First-principles data

compound & symmetry & case & theory & result \\
\hline
Li6Cu16Si7 & Fm-3m, #225 & - & DFT (r2SCAN) & shear modulus 58 GPa; Young's modulus 147 GPa \\
CaNi2As2 & I4/mmm, #139 & - & DFT-PBEsol & magnetic moment 0.00 μB/atom \\
NbAsO4 & Pna21 & - & DFT (r2SCAN) & electronic permittivity by r2SCAN 5.11 \\
Sc4GaGe3O4 & P3m1, #156 & - & DFT (r2SCAN) & shear modulus 47 GPa; Young's modulus 123 GPa \\
TiTaRe2 (01-18) & R-3m, #166 & - & DFT (r2SCAN) & work function 4.73 eV \\
LiBa4Ge2ON5 & P-1, #2 & - & DFT (r2SCAN) & volume 18.3 Å³/atom \\
ZrWRe2N6 & C222_1, #20 & spin-restricted & DFT (r2SCAN) & formation energy -0.76 eV/atom \\
K3Ga2N3 & Cmcm & - & DFT (r2SCAN) & magnetic moment 0.00 μB/atom \\